Formula; Functional; Remark; Thermodynamic threshold energy at 0 K [eV]
gas-phase dissociative electron attachment e⁻ + SiCl2(NMe2)2 → SiCl(NMe2)2⁻ + Cl; ωB97M-V//ωB97X-D3(BJ); not checked against measurements; 3.28
gas-phase dissociative ionization e⁻ + SiCpF2 → SiF2⁺ + Cp + 2 e⁻; r²SCAN-D4//ωB97X-D3(BJ); not checked against measurements; 11.64
electron-induced loss of a singly charged fluorine cation from gas-phase TiF(OH) leaving neutral Ti(OH) and 2 free electrons; PBE0-D3(BJ)//ωB97X-D3(BJ); "not checked against measurements; a ground state's spin is unsure"; 23.86
gas-phase ion-pair formation e⁻ + BCl2(OtBu) → BCl2⁻ + OtBu⁺ (rearranged) + e⁻; B2GP-PLYP-D3(BJ)//ωB97X-D3(BJ); not checked against measurements; 10.42
gas-phase dissociative ionization e⁻ + Zr(NMe2)(OH)3 → Zr(NMe2)(OH)2⁺ + OH + 2 e⁻; r²SCAN-D4//ωB97X-D3(BJ); not checked against measurements; 11.06
gas-phase dissociative ionization e⁻ + HfF(NMe2)3 → Hf(NMe2)3⁺ + F + 2 e⁻; PBE0-D3(BJ)//ωB97X-D3(BJ); not checked against measurements; 12.15
electron-induced loss of a singly charged fluorine cation from gas-phase ReF5 leaving neutral ReF4 and 2 free electrons; ωB97M-V//ωB97X-D3(BJ); not checked against measurements; 21.48
gas-phase dissociative electron attachment e⁻ + MoOCl(OMe) → MoOCl + OCH3⁻; ωB97M-V//ωB97X-D3(BJ); not checked against measurements; 2.60